Computed values

Within r2SCAN, CMgZr2 in R3m, rhombohedral is found to have an electron occupation of the 4d subshell per zirconium atom of 3.0, an occupied Zr 4d band centre relative to EF of -2.15 eV, an electron occupation of the 2p subshell per carbon atom of 3.3 and an occupied C 2p band centre relative to EF of -3.29 eV.

InNTi2 in R-3m, rhombohedral was studied in r2SCAN, where its ε′(633 nm) equals 5.0 and its imaginary part of the dielectric constant at a wavelength of 633 nm equals 20.

Within r2SCAN, BiCaCsF6 in Imma, orthorhombic is found to have an average Bader volume of Cs of 41.5 Å3, an average Bader volume of Ca of 11.7 Å3, an average Bader volume of Bi of 17.9 Å3 and an average Bader volume of F of 18.6 Å3.

Within r2SCAN, B2GaLi3O6 in P-1, triclinic is found to have an electron effective mass at 14° from [1−1−1] of 0.54 mₑ, an electron effective mass at 23° from the normal to the bc plane of 0.65 mₑ and an electron effective mass at 14° from [01−1] of 0.78 mₑ.

CoCu2Pt4 in Cmmm, orthorhombic was studied in r2SCAN + spin-orbit coupling, where its MAE per unit volume equals 2.00 MJ/m³, its magneto-crystalline anisotropy energy E_MCA equals 1.2 meV per magnetic atom, its anisotropy field equals 15 T, its κ (magnetic hardness) equals 4.68, its BH_max limit equals 23 kJ/m³ and its spin-only saturation magnetization μ₀M_s equals 0.34 T.

FeMo3NNi in P213, cubic was studied in r2SCAN, where its E_form equals -0.2 eV per atom.

Within r2SCAN, Ir5Mo4Zn in P4/mmm, tetragonal is found to have an E_form of -0.3 eV per atom.

In4Sb3Se in I-42m, tetragonal was studied in r2SCAN+rVV10, where its DOS at the Fermi level (SOC included) equals 0.26 per eV per atom.